ScZnCsSe$_3$ (Cmcm) by r²SCAN+rVV10 -> density ρ 4.82 g/cm3, signed distance to the hull of all other phases (positive above) -22 meV atom⁻¹, E$_{coh}$ per atom 4.01 eV/atom
GaZn$_2$LiS$_4$(110) surface (I$\bar{4}$2m) by r2SCAN meta-GGA -> surface formation energy 0.6 J/m^2
Ba$_5$Sb$_4$ (Cmce) by r²SCAN+rVV10 -> cell volume per atom 41 Å^3/atom
Ba$_3$IrC$_3$N$_3$ (P6$_3$/m) by r2SCAN meta-GGA -> magnetization M 0.0 μB/atom
gamma''-Ni$_3$Nb(110) surface (I4/mmm), no spin by r2SCAN meta-GGA -> surface formation energy 2.8 J/m^2
orthorhombic ZrSrO$_3$(001) surface (Pnma) by GGA-PBEsol -> surface formation energy 1.2 J/m^2
NbTiSbO$_6$ (P$\bar{1}$) by r²SCANh -> computed E$_{gap}$ 3.3 eV
Sn$_8$InFe$_7$Cu$_{16}$Se$_{32}$ (I$\bar{4}$2m) by r2SCAN meta-GGA (remark: the magnetic order is undecided) -> magnetization M 0.1 μB/atom
InBiSe (Pnma) by HSE06 hybrid DFT -> computed E$_{gap}$ 1.0 eV
pyrochlore-type Zr$_2$La$_2$O$_7$ by derived from a search for surface states (r²SCAN) (remark: a learned potential puts a cut that couldn't be used 0.40 J/m² lower) -> fraction of the bulk semilocal band gap retained at the surface 53 %
ordered Mg$_{0.5}$Cd$_{0.5}$SiAs$_2$ (I$\bar{4}$) by HSE06 hybrid DFT -> computed E$_{gap}$ 1.9 eV
Co$_2$Ge(210) surface (Pnma) by r2SCAN meta-GGA -> oxygen adsorption energy calculated with the r²SCAN functional 0.12 eV, nitrogen adsorption energy calculated with the r²SCAN functional -0.09 eV, r2SCAN-calculated ΔΔE_ads(N − O) -0.215 eV
CoNiNd$_2$O$_6$ (P2$_1$/c) by r2SCAN meta-GGA -> density ρ 7.49 g/cm3, signed distance to the hull of all other phases (positive above) -9 meV atom⁻¹
Rh3Pd (P4/mmm), (203) surface by r2SCAN meta-GGA -> vacuum work function 5.0 eV
Ga$_3$Ni$_4$Mn(01$\bar{1}$5) surface (R$\bar{3}$m) by r2SCAN meta-GGA -> surface formation energy 1.5 J/m^2
Bi$_3$SbTe$_6$ (R$\bar{3}$m) by r²SCAN+rVV10 -> G-modulus 19 GPa, elastic modulus (E) 47 GPa
MoSc$_3$N$_4$ (I$\bar{4}$3m) by HSE06 hybrid DFT -> computed direct band gap 1.58 eV
ordered Na$_2$Se$_{0.5}$S$_{0.5}$ (P4/mmm) by HSE06 hybrid DFT -> computed direct band gap 3.24 eV, computed E$_g$ (with SOC) 3.14 eV
Hf3CN2 (Immm), (010) surface by r2SCAN meta-GGA (remark: on (010), with the saddle 0.05 eV below the gas) -> r2SCAN activation energy for NH$_3$ dissociation from the gas phase 0.00 eV
Bi$_2$RhSr (Immm) by r²SCAN+rVV10 -> density ρ 9.33 g/cm3, signed distance to the hull of all other phases (positive above) 36 meV atom⁻¹, E$_{coh}$ per atom 3.79 eV/atom, N(E$_F$) 0.48 per eV per atom
VTa$_9$O$_{25}$ (I$\bar{4}$) by HSE06 hybrid DFT -> computed direct band gap 4.18 eV
IrVTa$_2$ (Fm$\bar{3}$m) by r2SCAN meta-GGA -> formation energy from the elements -0.4 eV/atom
Lu$_2$SrO$_4$ (Pnma) by r2SCAN meta-GGA -> E$_b$ (hydrogenic donor) 52.3 meV, effective Bohr radius of a hydrogenic donor 7.8 Å, static relative permittivity ε$_r$ screening a point charge 17.5
Ge3N4 (P31c), Ni on Ge's site by the study of a defect (r²SCAN, against HSE06's band edges) -> mid-gap defect formation energy in the most favourable chemical-potential limit 3.43 eV